DFT results

At the r2SCAN ΔSCF level, the Hf-H pair (Hf_Si–H_i) in α-quartz SiO2 (charge +1, atom: Si with 4 O at 1.58 to 1.71 Å, 2.3 Å from the defect) (remark: such values missed their lab check; the frozen core may make Si's shifts 10 to 20% too large) shows a Si 2p core-level binding energy shift from the defect-free crystal of 1.46 eV, an initial-state component of the silicon 2p XPS chemical shift, referenced to the defect-free host of 1.49 eV and a final-state contribution to the Si 2p core-level shift relative to the perfect crystal of -0.03 eV.